formula; symmetry; case; method; remark; result
L10 TiGa; -; -; PBE; -; "density of states within about 0.2 eV of the Fermi energy 0.737 states/eV per atom; ⟨vF⟩ 4.109 10⁵ m/s"
VAlO3; R32, no. 155; +1.5% biaxial strain in the (0001) plane, other dimensions held; AM05; doubtful: the average over energy may be far from the value at the Fermi level itself, and can even change the other way; density of states within about 0.2 eV of the Fermi energy 0.497 states/eV per atom